Calculated properties

## fluorite-type CoF2(3 3 1) surface, F-terminated, with Co beneath, from the bulk band edges
hybrid DFT (HSE06) results
electron affinity: 2.0 eV

## Ca2ScMoO6 (P21/c), (001) surface, ending in Ca2O2 over 2 O, from the bulk band edges
r2SCAN+U results
electron affinity: 2.3 eV

## AlGeTe3 (P-31m), (10-13) surface, ending in Te over Te, half a plane of Ge, Te, Al, Te and Te, from the bulk band edges
r2SCAN+rVV10 results
electron affinity: 4.2 eV

## Sn3Zn3Cu6Se4S8(0 1 0) surface (Cm), Zn3Sn3Se4S2-terminated, with Cu6S6 beneath, from the bulk band edges
DFT (r2SCAN) results
electron affinity: 5.2 eV

## rubidium gold oxide (Rb7Au5O2) (Immm), (0 0 1) slab, Au-terminated, with 2 Rb beneath, from the bulk band edges
hybrid DFT (HSE06) results
electron affinity: 2.3 eV

## Gd2Cu(SO4)2(TeO3)2 (P-1), (011) surface, ending in half a plane of O over O, half a plane of S, O, half a plane of O and Gd, from the bulk band edges
DFT (r2SCAN) results
electron affinity: 6.9 eV

## ordered CdTe0.875Se0.125(2 1 0) surface (F-43m), terminated by half a layer of Te, with Cd beneath, from the bulk band edges
hybrid DFT (HSE06) results
electron affinity: 4.8 eV

## barium nickel fluoride (BaNiF4) (Cmc2_1), (1 0 0) slab, BaNiF4-terminated, with BaNiF4 beneath, from the bulk band edges
r2SCAN+U results
electron affinity: 1.2 eV

## barium titanium oxide (BaTi2O5) (Pnma), (0 0 1) slab, O-terminated, with Ba beneath, from the bulk band edges
hybrid DFT (HSE06) results
electron affinity: 2.7 eV

## alpha-cristobalite GeO2 (P41212), (001) surface, ending in O over Ge, from the bulk band edges
hybrid DFT (HSE06) results
electron affinity: 5.3 eV

## bismuth iridium selenide (BiIrSe) (P2_13), (1 1 0) slab, terminated by half a layer of Se, with Ir beneath, from the bulk band edges
hybrid DFT (HSE06) results
electron affinity: 4.0 eV

## yttrium silver zirconium sulfide (YAgZrS4) (Imma), (0 0 1) slab, Zr2S4-terminated, with Ag beneath, from the bulk band edges
DFT (r2SCAN) results
electron affinity: 5.0 eV